Simulation summary

| crystal | system | method | remark | ⁷¹Ga quadrupole coupling C_Q (eQV_zz/h) [MHz] |
|---|---|---|---|---|
| low-density a-InGaZnO4 (ρ = 5.24 g/cm³) | Ga atom (bonded to 4 O at 1.80 to 1.90 Å) (the higher in coupling of 2 such), defect-free, quenched sample 5 | LAK on r2SCAN geometries | such values missed their lab check; a learned potential made the glass; the sign means little, as η is near 1 | 12.1 |